{"compound": "Ba2SnPbZr4O12", "space_group": "Amm2", "method": "SCAN", "remark": "doubtful: it includes the strain energy of another functional's geometry", "energy of mixing from BaPbZr2O6 and BaSnZr2O6 in the Pmm2 structure [meV/atom]": -2.972}